PBEsol run on Y₄AsN₂Se [P2/m] finished: calculated Eg = 0.00 eV